Computed values

crystal; symmetry; case; theory; remark; result
orthorhombic PtAl3; Pnma; (010) surface plane, t_film = 11.5 Å; r²SCAN+rVV10; -; surface energy σ 1.73 J/m2
PtPd8Zn2; C2/m; (100) surface, 20.1 Å film; GGA-PBEsol; -; work function φ 4.76 eV
Al2PAs; Pmn21; (100) surface, 5.9 Å film; r²SCAN; -; ionization potential 5.87 eV
monoclinic In2Al2PSb3; Cm; (010) surface plane, t_film = 10.9 Å; GGA-PBEsol; -; electron affinity 4.25 eV
hexagonal LiBaP; P-6m2; neutral missing lithium atom (V(Li)), 54-atom host supercell, chemical potentials taken from the elemental phases; HSE; doubtful: it includes the strain energy of another functional's geometry; defect formation enthalpy ΔHf 2.03 eV
Ga3NPSb; P3m1; (11-20) surface, 5.6 Å film; GGA-PBEsol; -; ionization potential 4.82 eV
Ti5NbCN5; P3m1; neutral C interstitial, 48-atom cell, from the pure elements; r²SCAN+SOC; doubtful: it includes the strain energy of another functional's geometry; defect formation enthalpy ΔHf 7.10 eV
Ti3SiO8; Cm; neutral O vacancy (site 3 of 8), 36-atom cell, from the pure elements; HSE; doubtful: it includes the strain energy of another functional's geometry; defect formation enthalpy ΔHf 5.63 eV
trigonal Ba2MgSn6; P-3m1; -; HSE; doubtful; electronic DOS in a window of about ±0.2 eV centered on the Fermi energy 0.389 states/eV per atom
Y2Ge3; Immm; neutral Y vacancy, 25-atom cell; HSE; -; electronic DOS in a window of about ±0.4 eV centered on the Fermi energy 0.344 states/eV per atom
monoclinic Pb7S5Se2; C2/m; bismuth substitutional on lead (Bi(Pb)) (site 1 of 4), 1-in-21 replacement; r²SCAN; -; energy of substitution 1.32 eV
Ta4AuSiC2; P-6m2; -; MACE-MPA-0 (machine-learned potential); without LO-TO splitting; highest optical phonon frequency at Γ 513 1/cm